DFT results

compound & space group & theory & intensity reflection coefficient at 450 nm [%] & intensity reflection coefficient at 550 nm [%] & intensity reflection coefficient at 633 nm [%] & intensity reflection coefficient at 650 nm [%] \\
\hline
La3Ru2Au & P4/mmm & r2SCAN & 56 & 55 & 54 & 55 \\
Ag$_{3}$Cu$_{4}$ & C2/m & r2SCAN & 60 & 70 & 82 & 84 \\
Au$_{5}$NiMg$_{6}$ & Cmmm & r2SCAN & 82 & 81 & 79 & 79 \\
Sn$_{2}$AsSe & I4$_{1}$/amd & r2SCAN+rVV10 & 68 & 66 & 61 & 61 \\